formula	symmetry	case	theory	remark	result
Fe6Co	C2/m, #12	ε_[001] = -0.5%, uniaxial	MEAM (force field)	-	energy relative to the unstrained cell 0.281 meV/atom; uniaxial stress, positive in tension -1.548 GPa
4H diamond (C)	P6_3/mmc, #194	ε_[0001] = -0.8%, uniaxial	PET-OMat-S (machine-learned potential)	-	energy relative to the unstrained cell 1.428 meV/atom; uniaxial stress, positive in tension -10.06 GPa
Li2InPb	Fm-3m, #225	+2% (001) biaxial strain	r²SCAN	-	energy relative to the unstrained cell 1.976 meV/atom; mean in-plane stress, positive in tension 0.819 GPa
Fe2Co3Pt3	P-4m2	+2.4% uniaxial strain along [001], other dimensions held	MACE-MPA-0 (machine-learned potential)	-	energy relative to the unstrained cell 7.011 meV/atom; uniaxial stress, positive in tension 6.972 GPa
Cd6S2Se3Te	P31m	+1.2% uniaxial strain along [0001]	PBEsol	-	energy relative to the unstrained cell 0.645 meV/atom; uniaxial stress, positive in tension 0.733 GPa
Hf2NbMoN4	P3m1	+1.6% biaxial strain in the (0001) plane, other dimensions held	PET-OMat-S (machine-learned potential)	-	energy relative to the unstrained cell 9.469 meV/atom; mean in-plane stress, positive in tension 8.122 GPa
zinc-blende GaBi	F-43m, #216	ε_[001] = +1.6%, uniaxial	r²SCAN	-	energy relative to the unstrained cell 1.052 meV/atom; uniaxial stress, positive in tension 0.679 GPa
Ba2InNbO6	P4/mmm	+0.5% biaxial strain in the (001) plane	PBE	-	energy relative to the unstrained cell 0.515 meV/atom; mean in-plane stress, positive in tension 1.419 GPa
CsCl-type RuSi	-	applied [001]–[110] shear of +3.6%	r²SCAN	-	energy relative to the unstrained cell 3.299 meV/atom; shear stress 2.712 GPa
Pb4SSeTe2	Pmm2	+1.6% biaxial strain in the (001) plane	GFN1-xTB (tight binding)	-	energy relative to the unstrained cell 6.370 meV/atom; mean in-plane stress, positive in tension 2.266 GPa
GdAgS2	R3m, #160	-1.2% (0001) biaxial strain	MACE-MPA-0 (machine-learned potential)	-	energy relative to the unstrained cell 2.054 meV/atom; mean in-plane stress, positive in tension -1.047 GPa
In3PAs2	P3m1, #156	ε_[0001] = -1%, uniaxial	GFN1-xTB (tight binding)	-	energy relative to the unstrained cell 0.544 meV/atom; uniaxial stress, positive in tension -0.614 GPa
In2SbAs	P-4m2	+3% biaxial strain in the (001) plane	PBE	doubtful	energy relative to the unstrained cell 9.707 meV/atom
KCrAs2S7	C2, #5	ε_biax = +2.4% in the (001) plane, all other strains zero	SevenNet-0 (machine-learned potential)	-	energy relative to the unstrained cell 4.398 meV/atom; mean in-plane stress, positive in tension 1.043 GPa
TiSi2C3	I-4m2, #119	+1% (001) biaxial strain	PBE	-	energy relative to the unstrained cell 2.326 meV/atom; mean in-plane stress, positive in tension 3.224 GPa
HfSi2N4	Pm	-2% uniaxial strain along [010]	GFN1-xTB (tight binding)	-	energy relative to the unstrained cell 4.101 meV/atom; uniaxial stress, positive in tension -5.325 GPa